Calculated properties

## ZnSnO3 (space group R3c), +1% biaxial strain in the (0001) plane
LDA results
m_e*: 0.16 m_e

## LuGa3O6 (space group R3)
PBE results
m_e*: 0.26 m_e

## In2O3 (space group Pbcn), +0.5% biaxial strain in the (001) plane
PBE results
m_e*: 0.12 m_e
measured: unstrained In2O3 (Ia-3): electron mass = 0.3 m_e (crystalline)

## CaSrO2 (space group R-3m)
PBE results
m_e*: 0.56 m_e